Calculated properties

[DFT-LDA] GeO2, (101)-oriented film, thickness ≈ 7 Å, Se substituted for the outermost O: CBM depth below vacuum = 4.8 eV